Calculated properties

According to HSE06, Al on Si's site in HfSiO4 (space group I41/amd) (charge 0, spin 1/2, about Cs symmetry, nucleus: Hf with 8 O at 2.09 to 2.35 Å, 2.35 Å from the atom with the most spin) (remark: a lower, rearranged state exists; the isotropic part lacks core polarization) has a principal ¹⁷⁷Hf hyperfine value (smallest in size) of -9.41 MHz, a principal ¹⁷⁷Hf hyperfine value (middle in size) of -9.64 MHz and a principal ¹⁷⁷Hf hyperfine value (largest in size) of -11.0 MHz.
At the rev-vdW-DF2 level, the band of the O-H stretch of weakly hydrogen-bonded OH bonded to Si (2 modes per cell) at the reacting site before the step O-H* + HfBr4 → O-HfBr3* + HBr on hydroxylated (101) face of α-cristobalite SiO2 with 4.9 OH nm⁻² present as single silanols (simulation cell of 1.6 nm²) (remark: such values missed their lab check in r2SCAN+rVV10) shows a harmonic wavenumber (intensity-weighted mean) of 3539 cm-1.